According to DFT-PBEsol, CeOs2B2 (Fddd) (compare: elements) has a V0 (PBEsol) of 14.58 A^3/atom, a PBEsol formation energy of -0.417 eV per atom and a largest magnetic moment on any atom in GGA-PBEsol of 0.00 μ_B.